Simulation summary

RPBE ΔSCF on r²SCAN+rVV10 geometries predicts that a surface Ru atom (bonded to 6 Al and 4 Ru, and to N of the adsorbate; 0.2 Å above the adsorbate-free surface's top heavy atom) beside reacted Co(CO)3(NO) (split into C2CoNO3 (on Al and Ru) and CO (on Ru)) on bare RuAl (110) substrate (coverage 1.00 × 10¹⁴ cm⁻²) (remark: its lab check passed, but had no case like this; other products may be lower) has a Ru 3d5/2 binding energy shift relative to the substrate peak of 0.62 eV.